Calculated properties

With PET-OMat-S (machine-learned potential), we obtain for the (110) surface of ZrVC2 (P4/mmm) (8.9 Å film) a surface energy per unit area of 1.03 J/m².

Calculations on an orthorhombic ordered PdGe0.5Si0.5(100) slab (Pmn2_1) (7.0 Å thin film) with DFT (PBE) (remark: doubtful: it includes the strain energy of another functional's geometry) yield a surface energy per unit area of 1.33 J/m².

With EAM (force field), we obtain for an orthorhombic Co9Cu(010) slab (Amm2) (12.5 Å thin film) a surface energy per unit area of 2.31 J/m².

Calculations on a tetragonal KLaTi2O6(100) slab (I-42m) (10.9 Å thin film) with DFT-LDA yield a surface energy per unit area of 1.23 J/m².